Simulation summary

monoclinic HfO<sub>2</sub> [P2<sub>1</sub>/c], Lu-S pair (Lu<sub>Hf</sub>–S<sub>O</sub>), charge -1, on the O site with 3 Hf at 2.04 to 2.14 Å, atom: S with 4 Hf at 2.37 to 3.16 Å, 1 Lu at 2.63 Å and 8 O at 2.66 to 3.00 Å, part of the defect by PBEsol ΔSCF on r2SCAN geometries (remark: such values missed their lab check, which had only other elements) -> S 2p binding energy minus that of sulfur substituting for oxygen in charge state 0 -0.31 eV
α-cristobalite SiO<sub>2</sub>(101) surface with 4.9 single silanol groups/nm², reaction O-H* + SiMe2(OMe)2 → O-SiMe2(OMe)* + MeOH (first ligand exchange), 1.63 nm² cell by HSE06-D3(BJ)//r2SCAN+rVV10 -> slab LUMO energy relative to vacuum after the reaction step (any gaseous product removed) -1.02 eV